First-principles data

[r2SCAN] In2Al4O9 (space group P-3c1), Sc_i: relaxation volume of one Sc interstitial = 61.0 Å3, change in the cell's net magnetic moment due to a single scandium interstitial = 0.00 Bohr magnetons